Simulation summary

With HISS, we obtain for a (11-20) thin film of ScInAl (approx. thickness 14 Å, Ga instead of the outermost Al) an electronic density of states near the Fermi level (within about 0.2 eV) of 0.349 states/eV per atom.

Calculations on a (110) slab of tetragonal MnFeGa [No. 107] (film thickness 3.7 Å) with PBEsol yield an electronic density of states near the Fermi level (within about 0.2 eV) of 1.088 states/eV per atom, a near-EF spin polarization of -45.96 % and a max. atomic spin moment ms of 3.086 μB.

With PBEsol, we obtain for trigonal ordered Zr0.5Ti0.5NbN2 [No. 156] an electronic density of states near the Fermi level (within about 0.2 eV) of 0.363 states/eV per atom, a G_VRH of 161.1 GPa, a Hill Young's modulus EH of 411.0 GPa, a C11 of 551.6 GPa, a C12 of 182.2 GPa and a C13 of 169.5 GPa.

With HSE06, we obtain for a (10-10) slab of trigonal Ba2YS3 [No. 164] (film thickness 14.4 Å) an electronic density of states near the Fermi level (within about 0.2 eV) of 0.226 states/eV per atom.

With vdW-DF-C09, we obtain for a (010) slab of monoclinic PtNi2Cu3 [No. 8] (film thickness 6.5 Å) an electronic density of states near the Fermi level (within about 0.2 eV) of 1.068 states/eV per atom, a near-EF spin polarization of -46.79 % and a max. atomic spin moment ms of 0.528 μB.

With PBEsol, we obtain for a (001) slab of monoclinic ZrTa8Nb2 [No. 12] (film thickness 14.3 Å) an electronic density of states near the Fermi level (within about 0.2 eV) of 1.234 states/eV per atom.

Calculations on rhombohedral Ba2PtAl [No. 160] with PBEsol yield an electronic density of states near the Fermi level (within about 0.2 eV) of 1.057 states/eV per atom.

Calculations on MgAg2Cu [I-4m2] with PBEsol yield an electronic density of states near the Fermi level (within about 0.2 eV) of 0.293 states/eV per atom, an average vF of 12.02 10⁵ m/s, a G_VRH of 33.59 GPa, a Hill Young's modulus EH of 90.73 GPa, a C11 of 118.2 GPa and a C12 of 92.14 GPa.

With r2SCAN+SOC, we obtain for a (100) slab of monoclinic Ta2WMo6 [No. 12] (film thickness 12.2 Å) an electronic density of states near the Fermi level (within about 0.2 eV) of 0.614 states/eV per atom.

With PBEsol, we obtain for a (110) slab of cubic ordered RuGe0.5Si0.5 [No. 225] (film thickness 8.4 Å) (remark: doubtful) an electronic density of states near the Fermi level (within about 0.2 eV) of 0.474 states/eV per atom.

Calculations on a (001) slab of monoclinic Ca4IrPt [No. 15] (film thickness 7.8 Å) with MS-PBEl yield an electronic density of states near the Fermi level (within about 0.2 eV) of 0.606 states/eV per atom.

With r2SCAN, we obtain for rhombohedral MoPd4 [No. 166] an electronic density of states near the Fermi level (within about 0.2 eV) of 1.142 states/eV per atom.